Crystal	Symmetry	System	Method	Remark	Electron effective mass [m0]
hexagonal ordered GaTe₀.₅Se₀.₅	No. 186	2D sheet, 3 layers thick	DFT-LDA	doubtful	0.30
orthorhombic InSc₄GaN₆	No. 65	-	r2SCAN meta-GGA	doubtful	0.32
Pb5SeTe4	C2/m	-	DFT (PBE)	doubtful	0.13
tetragonal Zn₄Se₂TeS	No. 121	-	DFT (PBEsol)	-	0.10
tetragonal K₂MgH₂F₂	No. 139	-	SCAN	-	0.71
calcite CaCO₃	No. 167	-	DFT (PBEsol)	-	1.79
alpha-MoTe₂	-	2D sheet, 1 layer thick	LDA (VWN)	-	0.57
cubic KRbAgAlF₆	No. 216	-	DFT (PBE)	-	0.54
orthorhombic BaCaF₂Cl₂	No. 74	-	DFT (PBE)	-	0.46
triclinic ordered ZrBr₃.₅Cl₀.₅	No. 1	-	PBE+D3(BJ)	doubtful	3.05
rhombohedral CrSiTe₃	No. 148	2D sheet, 2 layers thick	DFT-LDA	-	0.62
monoclinic ordered InSe₀.₇₅S₀.₂₅	No. 6	2D sheet, 2 layers thick	r²SCAN+rVV10	-	0.19